First-principles data

RhAsSe (P213) was studied in HSE06 hybrid DFT, where its formation energy per atom equals -0.8 eV per atom.
orthorhombic Mo2 Nb1 Si4 V1 (Pmm2) was studied in r²SCAN+D3(BJ)+SOC (remark: doubtful: it includes the strain energy of another functional's geometry), where its formation energy per atom equals -0.3 eV per atom.